{"formula": "MoB2", "sg": "P63/mmc", "case": "+0.75% uniaxial strain along [1-100]", "expt.": "unstrained MoB2 (AlB2 type, P6/mmm): density = 7.78 g/cm³ (X-ray density)", "xc": "r2SCAN meta-GGA", "lattice constant a [Å]": 3.031, "lattice constant c [Å]": 13.92, "density [g/cm³]": 7.082, "mean distance to the nearest neighbour [Å]": 1.938, "shortest distance from Mo to its first shell of neighbours [Å]": 2.217, "longest distance from Mo to its first shell of neighbours [Å]": 2.362}
{"formula": "Si2GeO6", "sg": "C222, No. 21", "case": "(001) plane strained biaxially by +2%, remaining dimensions unchanged", "xc": "DFT-LDA", "remark": "doubtful", "hole mass (harmonic mean over directions) [m_e]": 2.744}
{"formula": "Sc2Ge2Te5", "sg": "P-3m1, No. 164", "case": "biaxially strained by -1.6% in the (10-10) plane", "xc": "DFT-LDA", "volume [Å³ per atom]": 26.5}
{"formula": "Sn3ZnO4", "case": "free-standing 2D crystal", "xc": "HSE06@PBE", "remark": "doubtful", "electron affinity [eV]": 2.55}
{"formula": "lithium metagallate", "sg": "Fd-3m, No. 227", "xc": "DFT (PBE)", "remark": "doubtful: it includes the strain energy of another functional's geometry", "energy relative to the R-3m order [meV/atom]": 1.854}
{"formula": "TaNbO5", "sg": "Pmn21", "case": "+1% uniaxial strain along [001]", "xc": "PET-MAD-S 1.6 (machine-learned potential)", "energy relative to the unstrained cell [meV/atom]": 0.953, "uniaxial stress, positive in tension [GPa]": 2.137}
{"formula": "Mg2SSe", "sg": "P3m1, No. 156", "case": "under 2 GPa", "xc": "BLYP", "volume [Å³ per atom]": 25.1}
{"formula": "BaMg2P2", "sg": "P-3m1", "case": "-1.2% biaxial strain in the (10-10) plane", "xc": "DFT (PBE)", "volume [Å³ per atom]": 25.0}